formula; case; functional; result
the fourth transition state in the aqueous cleavage of the Zr-O bond of Zr(OH)F2-OZr(OH)3 (a cluster model of ZrO2) by H2O2 (keeping its O-O bond); "3 further explicit waters, etchant at 1 mol/L, a path on which the metal first binds the new group; at this point: Zr-O breaks"; B3LYP-D4/C-PCM; "distance between the central Zr and the leaving O 2.934 angstrom; magnitude of the unstable-mode frequency 112 cm⁻¹"
protolytic elimination of HCl from Zr(OH)₃Cl + H₂O to form Zr(OH)₄ in the gas phase; -; ωB97X-D3(BJ); "length of the newly formed Zr–O bond in the first product 1.93 angstrom; Mayer's bond order for the new zirconium-oxygen bond in the first-listed product 0.88; Hirshfeld partial charge on the Zr atom of the first product 0.88 e; new H–Cl bond length in the second product 1.28 angstrom; H–Cl Mayer bond order in the second product (new bond) 0.99"
the second transition state in the aqueous cleavage of the Zr-O bond of Zr(OH)F2-OZr(OH)3 (a cluster model of ZrO2) by HF; "3 further explicit waters, etchant at 1 mol/L, a path on which the metal first binds the new group; at this point: H transfer"; B3LYP-D4/C-PCM; "distance between the central Zr and the leaving O 2.019 angstrom; magnitude of the unstable-mode frequency 1221 cm⁻¹"
2nd intermediate of Zr-O scission in ZrO₂ wet etching (etchant H₃PO₄, water solvent, cluster model Zr(OH)₃-OZr(OH)₃); "no further explicit waters, etchant at 1 mol/L, a path on which the metal first binds the new group; at this point: with the bond whole and a new group other than water on the metal"; B3LYP-D4/C-PCM; distance between the central Zr and the leaving O 1.985 angstrom